DFT results

Within LAK on r²SCAN geometries, an O atom (bonded to 3 Ga; 2.52 Å from the defect) at an O vacancy with one H 3.0 Å away (charge -1; as H on metal; the missing O was bonded to 3 Ga; the metals nearest to the vacant site are Ga at 1.0 Å, Ga at 1.8 Å, Ga at 2.5 Å, Ga at 3.0 Å and Ga at 3.2 Å) in amorphous Ga2O3 (remark: such values missed their lab check; a learned potential made the glass; metals trap two of the electrons; includes a lasting rearrangement of the glass) is found to have a quadrupole coupling C_Q of ¹⁷O of 3.05 MHz.
An O atom (bonded to 3 Hf at 2.04 to 2.16 Å; 5.1 Å from the defect's centre; 5.8 Å into the amorphous HfO2 from the other interface) at an O vacancy (charge -2; spin moment 2 μB; 5.1 Å into the amorphous HfO2 from the interface) in a stack of amorphous HfO2 on amorphous Al2O3 was studied in HSE06 ΔSCF (remark: atoms' shifts narrowly missed their lab check; one small model of the interface; the mean of any spin-split line; includes a wider rearrangement of the stack), where its core-level O 1s binding-energy shift (relative to the mean line inside the amorphous HfO2 without the defect) equals -0.71 eV.
Within GGA-PBEsol, La-doped monoclinic HfO2 (P21/c) with La on 6.25% of cation sites and charge-compensating vacancies on 1.56% of O sites (on a (001) polar-phase template at +1% epitaxial strain, in its own energetically favored orientation, one Hf30La2O63 quasirandom configuration) (remark: not checked against measurements) is found to have an energy relative to the polar Pca21 film of -31.5 meV per formula unit.
Within LAK on r²SCAN geometries, 3C-SiC:Mg (F-43m, 1.56% of C sites, [Mg] = 7.6×10²⁰ cm⁻³) (periodic doping, neutral charge state, lattice vectors held at pristine r2SCAN values, 3m symmetry at the dopant, SOC off) (remark: not checked against measurements; another form is close in energy, and other methods may prefer it) is found to have a shift of the valence band edge on doping (aligned at the host's cores) of -0.066 eV, a spectral weight kept by the valence band edge of 87 %, a share of the valence band edge on Mg of 0.1 %, a shift of the conduction band edge on doping (aligned at the host's cores) of -0.013 eV, a spectral weight kept by the conduction band edge of 93 % and a share of the conduction band edge on Mg of 1.7 %.
An O atom (neighbours Zn at 1.92 Å (which has 4 O), Zn at 2.02 Å (4 O), In at 2.16 Å (5 O), Zn at 2.16 Å (4 O); 2.25 Å from the defect) at an O vacancy (charge 0; the missing O was bonded to 3 In and 1 Zn; nearest metals In at 1.9 Å, Zn at 2.3 Å, In at 2.4 Å, In at 2.5 Å and Zn at 2.8 Å) in a-InGaZnO (In:Ga:Zn = 2:1:3) (smeared by 1 eV, energy axis anchored to the peak position measured for ZnO) was studied in LAK with a full core hole on r²SCAN geometries (remark: such values missed their lab check; a learned potential made the glass; it may ionize in a larger cell), where its onset of the O K-edge absorption (where the cross-section reaches 0.25 Mb) equals 531.65 eV, its centroid of the O K-edge absorption (over 528 to 548 eV) equals 538.32 eV, its peak energy of the O K-edge absorption (1st of 3 peaks) equals 533.3 eV, its peak energy of the O K-edge absorption (2nd of 3 peaks) equals 535.0 eV and its peak energy of the O K-edge absorption (3rd of 3 peaks) equals 537.3 eV.
Within r²SCAN, an O atom (bonded to 1 In, 1 Ga and 1 Zn; 3.42 Å from the defect) at an O vacancy holding one H (charge +1; as H on metal; the missing O was bonded to 1 In and 3 Zn; nearest metals Zn at 1.9 Å, Zn at 2.3 Å, Zn at 2.5 Å, In at 2.8 Å and Zn at 3.8 Å) in a-InGaZnO (In:Ga:Zn = 2:1:2) (remark: not checked against measurements; a learned potential made the glass; without the cell's charged background, about 0.2 eV higher per unit of positive charge; with the core hole its sign may differ) is found to have an initial-state O 1s binding-energy shift (relative to its element's mean in the defect-free film) of -0.17 eV and an initial-state O 1s binding-energy shift (relative to the same atom without the defect) of -0.06 eV.
A C atom (bonded to 3 H and O) of intact adsorbed SiMe3(OMe) on bare monoclinic HfO2(-111) (coverage 0.76 per nm²) was studied in r²SCAN on r²SCAN+rVV10 geometries, where its Bader charge of C (ground state) equals 0.42 e, its Bader charge of C (with the core hole, counting its charge) equals -0.62 e and its adsorbate's gain of Bader electrons with the core hole (which overstates the charge transfer) equals 0.11.
Vacancy-assisted Mn migration in V2AlC (vanadium aluminum carbide) (No. 194) (on the Al sublattice, in a pair with one Al vacancy) was studied in PBEsol on r²SCAN geometries (remark: not checked against measurements), where its solute-vacancy binding energy (positive if they attract) equals -0.06 eV.
Within r²SCAN on an unrelaxed geometry taken from a crystal, gaseous Co(phen)(acac)2 (from the crystal with space group Pbcn, 4 formula units per primitive cell) is found to have an energy of the S = 1/2 state relative to the S = 3/2 state of 50 kJ/mol and an energy of the S = 5/2 state relative to the S = 3/2 state of 175 kJ/mol.
Within HSE, the Be-Zn pair (BeAl–ZnAl) in wurtzite aluminum nitride (No. 186) (charge +1, spin 3/2, about Cs symmetry, nucleus: Al with 4 N at 1.87 to 1.89 Å, 1.89 Å from the atom with the most spin) (remark: a lower, rearranged state exists; a state with opposed spins is lower; the ground state is unsure; the isotropic part lacks core polarization) is found to have a principal ²⁷Al hyperfine value (smallest in size) of -7.34 MHz, a principal ²⁷Al hyperfine value (middle in size) of -8.12 MHz and a principal ²⁷Al hyperfine value (largest in size) of -8.35 MHz.
Zn substituted for a single top-layer N atom at the (100) face of TiN (structural relaxation displaces zinc from the site) was studied in r²SCAN+rVV10 on rescaled rev-vdW-DF2 geometries (remark: the same calculation in rev-vdW-DF2 missed its lab check on pure metals; run without spin, though it may be magnetic), where its substitution energy (Zn taken from solid Zn, N returned to gaseous NH3 minus 3/2 H2) equals 2.95 eV and its segregation energy (from the like site 4.3 Å deep, negative if this site is favored) equals -3.78 eV.
a chemisorbed H atom on acac-modified Mo(110) (ligand density 1.7 nm⁻²) (1.75 nm² cell, acac: acetylacetonate) was studied in optB88-vdW//rev-vdW-DF2 (remark: the same calculation in rev-vdW-DF2 missed its lab check on clean surfaces; the search may have missed a lower arrangement of the layer), where its formation energy (against H2(g)) equals -0.74 eV.
the aqueous cleavage of the Si-H bond of SiH(CH3)2-H (a cluster model of hydrogen-rich SiC or SiCO) by HF (direct reaction in 1 M etchant without forming an adduct, 3 extra explicit solvent waters) was studied in B3LYP-D4/C-PCM (remark: this method missed its lab check), where its Gibbs energy rise at 25 °C (between the two points that set ωB97M-V's barrier) equals 122.3 kJ/mol.
Within DD-r²SCAN, the Ga-Li pair (GaMg–LiMg) in rock-salt magnesium oxide (minimum-energy configuration at every charge state) (remark: the pair may not be bound; not checked against measurements) is found to have a transition level above valence band (0/-2) of 7.68 eV, a pressure coefficient of the transition level's height above the valence band (0/-2) of 57 meV/GPa and a pressure coefficient of the transition level's depth below the conduction band (0/-2) of 8 meV/GPa.
Within LAK on r²SCAN geometries, Mo_Mg-doped MgZnO2 (Pmc2_1, 3.12% of Mg sites, 6.6×10^20 cm^-3) (ordered alloy, periodic array of neutral dopants, at the undoped r2SCAN lattice, site symmetry 1, no spin-orbit coupling) (remark: not checked against measurements; another form is close in energy, and other methods may prefer it) is found to have a magnetic moment per dopant of 3 μB, a magnetic moment on Mo of 2.37 μB and a magnetic moment on Mo's neighbors of 0.25 μB.
The band of the wag of BH2 bonded to B and N (mixed with the twist of BH2 bonded to B and N; the higher in wavenumber of 2 such; one mode per cell) at the reacting site after the step N-H* + B2H6 → N-B2H5* + H2 on β-Si3N4(0001) with 6.0 NH2/nm² and 6.0 NH/nm² (1.5 nm² surface cell) was studied in GGA-PBEsol (remark: not checked against measurements; the product may have lower forms), where its infrared intensity (per cell, field normal to the surface) equals 31 km/mol.
Within ωB97M-V/SMD//B3LYP-D4, the Si–N bond-breaking reaction between OH⁻ and a cluster mimicking silicon nitride (Si(OH)3-NHSiH3) under aqueous conditions (microsolvated by 4 extra waters, 1 mol/L etchant, associative route, not the most favorable path found) (remark: this method missed its lab check; ωB97M-V's Si-N barriers are far below those from measured etch rates) is found to have a Gibbs energy barrier at 25 °C (largest rise from the reactants or any minimum reached first) of 67.6 kJ/mol.
A C atom (in C2H5; bonded to 3 H and C) of reacted GaEt3 (split into C4H10Ga (on Ge) and C2H5 (on Si)) on bare Si0.5Ge0.5(100), with buckled dimers (p(2×2)) (coverage 0.82 per nm²) was studied in HSE06 ΔSCF on r²SCAN+rVV10 geometries (remark: not checked against measurements; one random arrangement of the alloy; other products may be lower), where its core-level C 1s binding-energy shift (relative to C bonded to 3 H and C in gaseous GaEt3) equals -0.97 eV.
Within PBEsol ΔSCF on r²SCAN+rVV10 geometries, a C atom (in CO; bonded to O, and to 4 W of the surface) of the adsorbed product of the step Co(C5H5)(CO)* → Co(C5H5)* + CO* (earlier: CoCp(CO)2 dissociates at its bond to CO) on bare W(110) (coverage 0.88 per nm²) (remark: its lab check passed, but had no case like this; the product may have lower forms) is found to have a core-level C 1s binding energy (from the Fermi level, calibrated to one measured line) of 284.94 eV.
Within PBEsol (partly with r²SCAN force constants) + T-matrix and Boltzmann transport, interstitial Cr (Cr_i) in 3C-silicon carbide (charge state +1, 5 unpaired electrons, free-carrier scattering neglected, defect concentration 1 × 10²⁰ cm⁻³) (remark: the same calculation in r2SCAN missed its lab check on dopants that give free carriers; the defect's scattering is probably a little low; leaves out scattering by the defect's spin or reorientation; may not be converged in the phonon mesh) is found to have a reduction of the lattice thermal conductivity at 300 K of 57 % and an added thermal resistivity at 300 K of 2.7 m K/kW.
Interstitial O (3.5 Å into the electrode from the electrode's outer plane; nearest its centre are O at 0.0 Å, Ru at 1.9 Å and Ru at 1.9 Å) in a stack of amorphous SiO2 between Ru(0001) electrodes with 1.1 more O per nm² was studied in PBEsol on r²SCAN geometries (remark: atoms' shifts narrowly missed their lab check; one small model of the interface), where its initial-state Ru 3d binding-energy shift caused by the defect (one atom 1.9 Å from the defect's centre, the lower in value of 2 sorts there) equals 0.14 eV, its initial-state Ru 3d binding-energy shift caused by the defect (mean over 3 atoms 1.9 Å from the defect's centre, the higher in value of 2 sorts there) equals 0.25 eV, its initial-state Ru 3d binding-energy shift caused by the defect (one atom 2.9 Å from the defect's centre) equals 0.00 eV, its initial-state Ru 3d binding-energy shift caused by the defect (mean over 6 atoms 3.1 Å from the defect's centre) equals -0.05 eV, its initial-state Ru 3d binding-energy shift caused by the defect (mean over 3 atoms 3.2 Å from the defect's centre) equals -0.05 eV and its initial-state Ru 3d binding-energy shift caused by the defect (mean over 2 atoms 4.0 Å from the defect's centre) equals 0.07 eV.
Within optB86b-vdW on r²SCAN geometries, vacancy-assisted Sc migration in Al1 C1 Ti2 (No. 194) (on the Al sublattice, in a pair with one Al vacancy) (remark: the same calculation in r2SCAN missed its lab check; a structure wasn't relaxed in its final electronic state) is found to have an activation energy of diffusion at a fixed vacancy concentration of 0.95 eV.
the entrance-channel complex of the gas-phase RhF6 + Zn(C2H5)2 → Rh(C2H5)F5 + Zn(C2H5)F exchange reaction (spin quartet) was studied in ωB97X-D3(BJ), where its net spin population on the first reactant's atoms equals 1.09.
Within harmonic transition-state theory on r²SCAN+rVV10//rev-vdW-DF2, the surface reaction HfBr3(a) → HfBr2(a) + Br(a) on the Si termination of HfSi(210) (unit cell axes b < c < a) (remark: the same calculation in rev-vdW-DF2 missed its lab check on barriers; the saddle has no imaginary mode on a rigid slab) is found to have a log10 of the forward rate constant in s⁻¹ (200 °C) of 4.9, a log10 of the forward rate constant in s⁻¹ (300 °C) of 6.2, a log10 of the forward rate constant in s⁻¹ (400 °C) of 7.1 and a log10 of the backward rate constant in s⁻¹ (300 °C, per site at unit coverages) of 11.4.